Computed values

When dichlorobis(cyclopentadienyl)hafnium adsorbed on amorphous SiO$_2$ surface with an OH density of 4.1 nm⁻² (slab cell with a surface area of 1.45 nm²) is calculated with HSE06-D3(BJ)//r²SCAN+rVV10 (remark: not checked against measurements; one patch of a glass that a learned potential made; the reference surface relaxed to a lower form; the slab has a lower form), the molecular adsorption energy, E(surface + molecule) − E(surface) − E(molecule) is -1.51 eV.
We ran rev-vdW-DF2//r²SCAN+rVV10 on Hf(NO3)4 adsorbed on a full inhibitor layer of acetylacetone (enol) (bound by Hacac → C5H7O2* + ½ H2; 2.7 per nm²), less one molecule per cell, on bare Cu(111) slab (slab cell with a surface area of 1.48 nm²) (remark: not checked against measurements) and found that its molecular adsorption energy, E(surface + molecule) − E(surface) − E(molecule) is -1.39 eV.
We ran r²SCAN+rVV10 on RuO4 adsorbed on a full inhibitor layer of ethanol (bound by EtOH → C2H5O* + ½ H2; 6.7 per nm²) on clean TiN(100) surface (slab cell with a surface area of 1.78 nm²) (remark: not checked against measurements; its electronic state is in doubt; the adsorbed precursor is ionized, so this holds only at about one per cell) and found that its molecular adsorption energy, E(surface + molecule) − E(surface) − E(molecule) is -1.09 eV.
When MoF6 adsorbed on a full inhibitor layer of ethanol (bound by EtOH + OH* → C2H5O* + H2O; 5.4 per nm²) on amorphous Al$_2$O$_3$ surface with an OH density of 7.2 nm⁻² (slab cell with a surface area of 1.11 nm²) is calculated with HSE06-D3(BJ)//r²SCAN+rVV10 (remark: not checked against measurements; one patch of a glass that a learned potential made; the adsorbed precursor has a lower state, perhaps behind a barrier; the slab has a lower form), the molecular adsorption energy, E(surface + molecule) − E(surface) − E(molecule) is -0.45 eV.
When tricarbonyl(1,3-cyclohexadiene)ruthenium adsorbed on a full inhibitor layer of trimethoxy(propyl)silane (bound by Si(nPr)(OMe)3 → SiC6H15O3* + ½ H2; 1.9 per nm²) on bare Ru(0001) slab (slab cell with a surface area of 1.57 nm²) is calculated with r²SCAN+rVV10 (remark: not checked against measurements; it binds more strongly between the inhibitors), the molecular adsorption energy, E(surface + molecule) − E(surface) − E(molecule) is -0.71 eV.
When HfCl4 adsorbed on a full inhibitor layer of butanethiol (bound by BuSH → C4H9S* + H*; 5.1 per nm²) on clean C54-TiSi$_2$(001) surface (slab cell with a surface area of 1.57 nm²) is calculated with r²SCAN+rVV10 (remark: not checked against measurements; the slab has a lower form), the molecular adsorption energy, E(surface + molecule) − E(surface) − E(molecule) is -0.40 eV.
We ran r²SCAN+rVV10 on aniline adsorbed on hydroxylated monoclinic HfO2(-111), with 2.3 terminal OH and 2.3 bridging OH per nm² (1.31 nm² cell) (remark: not checked against measurements) and found that its molecular adsorption energy, E(surface + molecule) − E(surface) − E(molecule) is -1.69 eV.
When MoOCl4 adsorbed on a full inhibitor layer of butylphosphonic acid (bound by BuPO3H2 → PC4H10O3* + ½ H2; 5.9 per nm²) on bare Mo(110) (1.54 nm² cell) is calculated with r²SCAN+rVV10 (remark: not checked against measurements; the adsorbed precursor is ionized, so this holds only at about one per cell), the molecular adsorption energy, E(surface + molecule) − E(surface) − E(molecule) is -1.95 eV.
When tricarbonyl(trimethylenemethane)ruthenium adsorbed on a full inhibitor layer of hexafluoroacetylacetone (enol) (bound by Hhfac + NH2* → C5HO2F6* + NH3; 1.7 per nm²), less one molecule per cell, on amorphous Si$_3$N$_4$ surface with 4.3 NH$_2$ nm⁻² and 4.3 NH nm⁻² (slab cell with a surface area of 1.16 nm²) is calculated with r²SCAN+rVV10 (remark: not checked against measurements; one patch of a glass that a learned potential made; the slab has a lower form), the molecular adsorption energy, E(surface + molecule) − E(surface) − E(molecule) is -0.78 eV.
When MoF6 adsorbed on bare Co(0001) slab (slab cell with a surface area of 0.84 nm²) is calculated with RPBE//r²SCAN+rVV10 (remark: not checked against measurements), the molecular adsorption energy, E(surface + molecule) − E(surface) − E(molecule) is -0.29 eV.
We ran rev-vdW-DF2//r²SCAN+rVV10 on bis(tert-butylimido)bis(dimethylamido)molybdenum adsorbed on m-ZrO$_2$(-111) hydroxylated with 4.5 bridging OH nm⁻² (slab cell with a surface area of 1.33 nm²) (remark: not checked against measurements; includes a rearrangement of the surface) and found that its molecular adsorption energy, E(surface + molecule) − E(surface) − E(molecule) is -1.67 eV.
When MoCl5 adsorbed on a full inhibitor layer of tris(dimethylamino)(methyl)silane (bound by SiMe(NMe2)3 → SiC5H15N2* + C2H6N*; 1.3 per nm²) on bare W(110) slab (slab cell with a surface area of 1.48 nm²) is calculated with r²SCAN+rVV10 (remark: not checked against measurements; the inhibitors move aside, over an unknown barrier), the molecular adsorption energy, E(surface + molecule) − E(surface) − E(molecule) is -3.45 eV.
When aniline adsorbed on amorphous MoO3 with 4.1 OH per nm² (a model of molybdenum's native oxide) (1.46 nm² cell) is calculated with rev-vdW-DF2//r²SCAN+rVV10 (remark: not checked against measurements; an electron probably moves on adsorption; one patch of a glass that a learned potential made; the adsorbed molecule is an ion), the molecular adsorption energy, E(surface + molecule) − E(surface) − E(molecule) is -0.85 eV.
When aniline adsorbed on hydroxylated wurtzite ZnO(0001), with 5.6 bridging OH per nm² (1.08 nm² cell) is calculated with rev-vdW-DF2//r²SCAN+rVV10 (remark: not checked against measurements; includes a rearrangement of the surface; the polar slab has an unscreened field), the molecular adsorption energy, E(surface + molecule) − E(surface) − E(molecule) is -1.34 eV.
When aniline adsorbed on bare Ir(111) slab (slab cell with a surface area of 1.02 nm²) is calculated with r²SCAN+rVV10, the molecular adsorption energy, E(surface + molecule) − E(surface) − E(molecule) is -2.91 eV.